First-principles data

Formula & System & Functional & Remark & Result \\
\hline
OH-terminated α-cristobalite SiO2(101) bearing 4.9 single Si–OH groups per square nanometer & N atom (in C10H24MoN3; bonded to C and Mo; accepting an H bond from O; one of 2 alike) of the adsorbed product of the step O-H* + Mo(NtBu)2(NMe2)2 → O-Mo(NtBu)2(NMe2)* + HNMe2, coverage 0.61 per nm² & r2SCAN ΔSCF on r2SCAN+rVV10 geometries & its lab check passed, but had no case like this; the product may have lower forms & N 1s XPS binding energy referred to the vacuum level of the surface before adsorption and calibrated to a single measured peak 402.78 eV \\
NH2/NH-terminated a-Si3N4 (4.3 NH2 nm⁻², 4.3 NH nm⁻²) & N atom (bonded to 2 C and Mo; 3.1 Å above the adsorbate-free surface's top heavy atom; one of 2 alike) of intact adsorbed Mo(NMe2)4, coverage 0.86 per nm² & r2SCAN ΔSCF on r2SCAN+rVV10 geometries & its lab check passed, but had no case like this; one small patch, and a learned potential made the glass; the surface is metastable, as it has a lower form; partly dissociated, with a bond stretched by over 18%; a bond of the surface opens & N 1s XPS binding energy referred to the vacuum level of the surface before adsorption and calibrated to a single measured peak 402.99 eV; nitrogen 1s core-electron binding energy shift (ΔCEBE) from the same level in the substrate 1.97 eV; initial-state part of BE(N 1s) − BE(substrate N 1s) 2.13 eV; screening component of the substrate-referenced nitrogen 1s binding-energy shift -0.16 eV \\
clean Ru(0001) & N atom (bonded to N and O, and to Ru of the surface) of intact adsorbed N2O, coverage 0.99 per nm² & PBEsol ΔSCF on r2SCAN+rVV10 geometries & at best metastable, as a reacted form is lower & N 1s binding energy (referenced to the Fermi level, calibrated to one measured line) 399.29 eV \\